| formula | symmetry | system | theory | remark | result |
|---|---|---|---|---|---|
| amorphous ternary oxide containing indium and zinc in a mole ratio of 1 to 5 | - | Zn atom (neighbours O at 1.90, 1.97, 2.01 and 2.15 Å; nearest metal Zn at 2.70 Å; 2.72 Å from the defect) at an O vacancy (charge +2; the missing O was bonded to 4 Zn; nearest metals Zn at 1.7 Å, Zn at 2.4 Å, Zn at 2.7 Å, Zn at 2.9 Å and In at 3.1 Å) | LAK on r²SCAN geometries | such values missed their lab check; a learned potential made the glass; includes a lasting rearrangement of the glass | quadrupole coupling C_Q of ⁶⁷Zn -25.7 MHz; field-gradient asymmetry η 0.71 |
| diamond-cubic Ge | Fd-3m | interstitial Si, neutral | PBEsol (partly with r²SCAN force constants) + T-matrix | not checked against measurements; from a small supercell, whose images affect the defect strongly; the host's gap nearly or wholly closes in this functional | lowest resonant phonon-scattering frequency (sharp or broad, from the scattering phase shifts) 1.6 THz |
| 4H-SiC | P63mc | Ti on Si's site next to interstitial C, 4H polytype, charge -1, spin 1/2, on the quasi-cubic site of Si, about Cs symmetry, nucleus: Si with 4 C at 1.85 to 1.90 Å, 2.89 Å from the atom with the most spin, mean of 2 alike | PBEsol on HSE06 geometries | - | net spin on the atom (in its Voronoi cell) 0.005 electrons |
| clean Mo(110) surface | - | C atom (bonded to 3 C, and to Mo of the surface) of intact adsorbed (2,4-dimethylpentadienyl)(ethylcyclopentadienyl)ruthenium, adsorbate coverage of 0.89 per nm² | r²SCAN ΔSCF on r²SCAN+rVV10 geometries | not checked against measurements; partly dissociated, with a bond stretched by over 18% | core-level C 1s binding-energy shift (relative to C bonded to 3 C and Ru in gaseous Ru(EtCp)(dmpd), 1.43, 1.43, 1.51 and 2.15 Å from its heavy neighbours, after adding the adsorbate-free surface's work function) -1.50 eV; initial-state part of the C 1s shift (relative to C bonded to 3 C and Ru in gaseous Ru(EtCp)(dmpd), 1.43, 1.43, 1.51 and 2.15 Å from its heavy neighbours, after adding the adsorbate-free surface's work function) 1.06 eV; final-state (screening) part of the C 1s shift (relative to C bonded to 3 C and Ru in gaseous Ru(EtCp)(dmpd), 1.43, 1.43, 1.51 and 2.15 Å from its heavy neighbours, after adding the adsorbate-free surface's work function) -2.56 eV |
| Si(100)-(2×1):H,OH (one of each per dimer, OH at the same end of every dimer in a row) | - | band of the Si-H stretch of SiH bonded to three Si (one mode per cell) at the reacting site after the step O-H* + O-HfCl3* → (O)2HfCl2* + HCl (earlier: HfCl4 binds at O-H and loses Cl as HCl), 1.2 nm² per periodic cell | DFT (PBEsol) | the product may have lower forms | mean length of the stretching bonds 1.506 Å |
| reaction dmbd* → CH3C(CH)C(CH2)CH3* + H* on Al/Ru-terminated RuAl(110) | - | dmbd: 2,3-dimethylbutadiene | rev-vdW-DF2 | - | C-H distance in the transition state (breaking bond) 1.59 Å; magnitude of the transition state's imaginary frequency (rigid slab) 827 cm-1; net Bader charge on the adsorbate in the transition state -0.81 e; zero-point correction to the forward barrier -0.19 eV |
| wurtzite AlN | P63mc | C on N's site next to Y on Al's site, charge +3, C1 symmetry, local vibrational mode: the only one, mainly a stretch of N-C | PBEsol at r²SCAN's lattice | the structure may be metastable in r2SCAN | harmonic wavenumber 1108 cm-1 |
| Si3N4/Al0.25Ga0.75N (polar faces) | - | N atom (bonded to 1 N at 1.52 Å, 2 Si at 1.90 to 1.92 Å and 1 Ga at 2.13 Å; 0.0 Å from the defect's centre; 1.4 Å into the amorphous Si3N4 from the interface at the metal face (0001) of Al0.25Ga0.75N) at an N dangling bond (backed by two Si and one Ga) (charge +1; 1.4 Å into the amorphous Si3N4 from the interface at the metal face (0001) of Al0.25Ga0.75N) in a stack | PBEsol ΔSCF on HSE06 geometries | atoms' shifts narrowly missed their lab check; one small model of the interface; includes this model's interface dipole | core-level N 1s binding-energy shift (relative to the mean line inside the Al0.25Ga0.75N without the defect) 2.49 eV; initial-state part of the N 1s shift (relative to the mean line inside the Al0.25Ga0.75N without the defect) 2.37 eV; final-state (screening) part of the N 1s shift (relative to the mean line inside the Al0.25Ga0.75N without the defect) 0.12 eV |
| amorphous indium magnesium oxide (In:Mg = 5:1 in atomic ratio) with interstitial hydrogen | - | averaged across sites | r²SCAN + transition-state theory | a learned potential made the glass; not checked against measurements | log10 of the lowest-barrier hop's rate per second (charge +1, the proton moves to another O, at 100 °C) 6.2; log10 of the lowest-barrier hop's rate per second (charge +1, the proton moves to another O, at 250 °C) 8.1 |
| a Si dangling bond (backed by three O) near the interface of SiO2 on Si0.75Ge0.25(110) strained to Si | - | 4.3 Å into the amorphous SiO2 from interface 2, total charge 0, reaction: Si-H + NH3 → Si-NH2 + H2 | r2SCAN meta-GGA | one path at one site in one model; an end point may not be fully relaxed; may include a change elsewhere in the stack; more than one step, with one saddle converged; the path dips below its start; the path dips below its end; the reactants have a lower arrangement; only H's modes are counted; not checked against measurements | zero-point correction to the forward barrier (with hydrogen) -0.175 eV; zero-point correction to the forward barrier (with deuterium) -0.124 eV; zero-point correction to the reverse barrier (with hydrogen) -0.027 eV; zero-point correction to the reverse barrier (with deuterium) -0.019 eV; zero-point correction to the reaction energy (with hydrogen) -0.147 eV; zero-point correction to the reaction energy (with deuterium) -0.104 eV |
| single-layer MoS2 nanosheet | - | one impact of a neutral 25 eV F atom, incidence along the surface normal, impact parameters of 1.44 Å and 1.89 Å with respect to two first-layer S atoms, surface temperature 0 K, depth counted downward from the top host atom | r²SCAN molecular dynamics | one trajectory, not a mean | distance from the projectile to its nearest atom (at 25.6 fs) 1.72 Å; distance from the projectile to its nearest atom (at 34.8 fs) 1.83 Å; distance from the projectile to its nearest atom (at 45.3 fs) 1.52 Å; distance from the projectile to its nearest atom (at 60.6 fs) 2.45 Å; distance from the projectile to its nearest atom (at 70.8 fs) 3.35 Å |
| hexagonal La2O3 | P-3m1 | (F_O–Sr_La) defect complex, charge +1, spin 1/2, on the O site with 6 La at a mean 2.73 Å, about C1 symmetry, nucleus: O with 3 La at 2.34 to 2.49 Å and 1 Sr at 2.43 Å, 3.06 Å from the atom with the most spin | r²SCAN on HSE06 geometries | a lower, rearranged state exists | quadrupole coupling eQVzz/h of ¹⁷O -2.01 MHz; net spin on the atom (in its Voronoi cell) 0.083 electrons |
| the reaction SiH(CH3)3* → Si(CH3)3* + H* on Ru(0001) precovered with 3.1 Me-amd per nm² | - | 1.59 nm² cell, Me-amd: N,N'-dimethylacetamidinate | r²SCAN+rVV10//rev-vdW-DF2 | the same calculation in rev-vdW-DF2 missed its lab check on clean surfaces' barriers; the barrier may be too high, as the path starts above the reactants' lowest state | activation barrier from the adsorbed reactant 0.90 eV; energy of the transition state relative to the gas-phase reactant 0.48 eV |
| reaction AlH3(N(CH3)3)* → AlH2(N(CH3)3)* + H* on Al-terminated Al3Ta(110) precovered with 7.2 CH3 per nm² | - | slab cell with a surface area of 1.4 nm² | RPBE//rev-vdW-DF2 | the layer has a lower arrangement that the search missed; any barrier to entering the layer is left out; only an estimate, as no saddle converged | energy of the transition state relative to the gas-phase reactant 0.57 eV |
| SiO2 on Si0.5Ge0.5(001) strained to Si | - | Si dangling bond (backed by two Si and one Ge, a model of the Pb1 centre) near the interface, 1.0 Å into the Si0.5Ge0.5 from interface 1, total charge 0, reaction: Si• + HCl → Si-Cl + H | r2SCAN meta-GGA | one path at one site in one model; a route with other bond changes is lower; only H's modes are counted; not checked against measurements | zero-point correction to the forward barrier (with hydrogen) -0.176 eV; zero-point correction to the forward barrier (with deuterium) -0.125 eV; zero-point correction to the reverse barrier (with hydrogen) 0.018 eV; zero-point correction to the reverse barrier (with deuterium) 0.012 eV; zero-point correction to the reaction energy (with hydrogen) -0.194 eV; zero-point correction to the reaction energy (with deuterium) -0.137 eV |
| zinc-blende SiGe | F-43m | Mn_Si, an ordered alloy, charge 0, spin 3/2, about C3v symmetry, nucleus: Si with 4 Ge at 2.38 to 2.40 Å, 3.92 Å from the atom with the most spin, mean of 3 alike | HSE06 hybrid DFT | may be spin-contaminated; sensitive to the k-mesh | net spin on the atom (in its Voronoi cell) -0.002 electrons; net s spin on the atom (in its PAW sphere) 0.001 electrons; net p spin on the atom (in its PAW sphere) -0.003 electrons |
| OH-terminated anatase TiO2(001) (4.7 terminal OH nm⁻²) | - | surface Ti atom (bonded to 4 O, and to 2 F of the adsorbate; 1.7 Å below the adsorbate-free surface's top heavy atom) beside reacted NF3 (split into NO (with O from the slab, with no bond to the surface) and 3 × F (on Ti)), adsorbate coverage of 0.78 per nm² | r²SCAN+rVV10 | the real surface's full reconstruction is left out; other products may be lower | shortest bond length Ti-O 1.88 Å; longest bond length Ti-O 1.93 Å; shortest bond length Ti-F (to the adsorbate) 1.90 Å; longest bond length Ti-F (to the adsorbate) 2.00 Å |
| amorphous oxide with a metal composition of In:Ga:Zn = 5:1:6 | - | O atom (bonded to 2 In and 1 Zn; 2.66 Å from the defect) at an O vacancy (charge +2; the missing O was bonded to 2 In and 2 Zn; nearest metals Zn at 2.1 Å, In at 2.2 Å, In at 2.6 Å, Zn at 2.8 Å and Zn at 3.1 Å) | HSE06 on r²SCAN geometries | such values missed their lab check; a learned potential made the glass | quadrupole coupling C_Q of ¹⁷O 4.98 MHz |
| GaAs (110) surface, OH:Ga = 1:1 and H:As = 1:1 in the top layer, OH on Ga and H on As | - | reaction O-H* + TiCl4 → O-TiCl3* + HCl (first ligand exchange), in-plane supercell area 1.35 nm² | ωB97M-V//r²SCAN+rVV10 | not checked against measurements | adsorption energy before reaction (negative if bound) -1.22 eV; reaction energy (from the separated reactants to the separated products) -0.79 eV; reaction energy (from the separated reactants to the separated products, at the best site found) -0.91 eV; reaction energy (from the separated reactants to the adsorbed products, before desorption) -1.09 eV; desorption energy of the gaseous product 0.29 eV |
| atomic Ta coadsorbed with a pre-existing Cl adlayer (3.9 atoms nm⁻²) on Si-terminated TaSi2(10-12) | - | slab cell with a surface area of 1.53 nm² | r²SCAN+rVV10//rev-vdW-DF2 | the same calculation in rev-vdW-DF2 missed its lab check on clean surfaces; an adsorbed state may be short-lived | formation energy (against Ta(s)) 1.24 eV; change in adsorption energy from the clean surface (positive if weaker) 0.37 eV |
| α-cristobalite SiO2(101) with a single-silanol density of 4.9 nm⁻² | - | band of the antisymmetric C-H stretch of CH2 bonded to C and Mo (mixed with the antisymmetric C-H stretch of CH3 bonded to C; one mode per cell) at the reacting site after the step O-MoCl4* + AlEt3 → O-MoEtCl3* + AlEt2Cl (earlier: MoCl5 binds at O-H and loses Cl as HCl), 1.6 nm² per periodic cell | rev-vdW-DF2 | the product may have lower forms | mean length of the stretching bonds 1.100 Å |
| cubic Y2O3 | Ia-3 | Si on Y's site next to Zr on Y's site, in its lowest form at each charge | DD-r²SCAN | the supercell may bias an open shell's anisotropy; not checked against measurements | slope of the formation energy with tensile biaxial strain in the (001) plane (charge -1, Fermi level at the valence band top, minimum over orientations) -70 meV/%; slope of the formation energy with tensile biaxial strain in the (001) plane (charge -1, Fermi level at the valence band top, maximum over orientations) 90 meV/%; slope of the formation energy with tensile strain under uniaxial stress along [110] (charge -1, Fermi level at the valence band top, minimum over orientations) -45 meV/%; slope of the formation energy with tensile strain under uniaxial stress along [110] (charge -1, Fermi level at the valence band top, maximum over orientations) 104 meV/% |
| a single Ru adatom on one layer of pseudomorphic Pd on Cu(100) | - | - | DFT (PBEsol) | not checked against measurements; the adatom is metastable, as it's lower once it enters or rearranges the surface; the adatom is partly embedded, or the surface buckles under it; probably depends on the cell's size; the added element's arrangement is assumed | barrier for exchange with a surface atom 0.464 eV |
| tetragonal P42/nmc Hf0.5Zr0.5O2 with Pr substituting 12.5% of the cation sites and charge-compensating vacancies on 3.12% of the O sites | - | zero pressure, one Hf14Zr14Pr4O62 SQS | r²SCAN+rVV10 | this method missed its lab check; the tetragonal cell is distorted, and is tetragonal only on average | mean static permittivity (at fixed strain) 36.8; lowest principal static permittivity (at fixed strain) 25.5; middle principal static permittivity (at fixed strain) 38.6; highest principal static permittivity (at fixed strain) 46.4 |
| amorphous oxide with a metal composition of In:Ga:Zn = 1:4:1 | - | Ga atom (bonded to 4 O; 3.01 Å from the defect) at interstitial H (charge -1; as a hydroxyl; nearest metals Zn at 2.3 Å, Ga at 2.3 Å, In at 2.5 Å, Ga at 2.8 Å and Ga at 3.0 Å) | HSE06 on r²SCAN geometries | such values missed their lab check; a learned potential made the glass; metals trap two of the electrons, and in HSE06 such forms are almost never as stable as charge +1 | quadrupole coupling C_Q of ⁷¹Ga 15.4 MHz |
| monoclinic ZrO2 | P21/c | (Al_Zr–Ge_Zr) defect complex, charge -1, atom: Al with 6 O at 1.88 to 2.23 Å, part of the defect | r2SCAN meta-GGA | - | Bader charge of Al (ground state) 2.53 e |
| cubic MgO | Fm-3m | (B_Mg–Ga_Mg) defect complex, charge state +2, Cs symmetry | HSE06 at r²SCAN's lattice | - | mean distance from B to 3 O neighbours (for the defect's B) 1.401 Å |
| cubic BAs | F-43m | O on As's site at the B core of the 30° Shockley partial, Burgers vector 1/6⟨112⟩, line along ⟨110⟩, glide plane (111), core structure: glide set, with its core atoms paired along the line, one defect per 13.5 Å of line | r2SCAN meta-GGA | this method missed its lab check in Si; the clean dislocation would itself be charged | binding energy to the dislocation (positive if they attract, charge 0) 1.51 eV |
| amorphous Ga-Zn oxide (Ga:Zn = 2:1) | - | O atom (bonded to 2 Ga and 1 Zn; 3.30 Å from the defect) at interstitial H (charge -1; as a hydroxyl; nearest metals Ga at 2.4 Å, Zn at 2.7 Å, Ga at 2.8 Å, Ga at 3.0 Å and Ga at 3.0 Å) | LAK on r²SCAN geometries | such values missed their lab check; a learned potential made the glass; metals trap two of the electrons | quadrupole coupling C_Q of ¹⁷O 4.50 MHz |
| cubic C | Fd-3m | Ti_C, overall spin moment 1 μB when the defect charge is +1, 0 μB when it is 0 | r2SCAN meta-GGA | one charge would lose its carrier to a band; from an extrapolated curve; such values missed their lab check | relaxation energy (charge +1, from the geometry of charge 0) 0.10 eV; Huang Rhys factor (charge +1, from the geometry of charge 0) 2.1 |
| wurtzite GaN | - | (Li_Ga–F_i) defect complex, overall spin moment 1 μB when the defect charge is 0, 0 μB when it is -1 | HSE06 hybrid DFT | the same atoms are lower as another defect | mass-weighted displacement ΔQ between the charge states (0/-1) 2.04 amu^½ Å; largest displacement of an atom between the charge states (0/-1) 0.22 Å |
| clean InP(110) surface after uptake of 10.9 Cl atoms/nm² | - | removal of one surface atom as InCl(g), 1.47 nm² slab cell | r²SCAN+rVV10 | not checked against measurements; a rebuilt layer, which a real surface needn't reach; an upper bound | removal energy (at the easiest site found, with any ligands taken from the surface) 2.10 eV |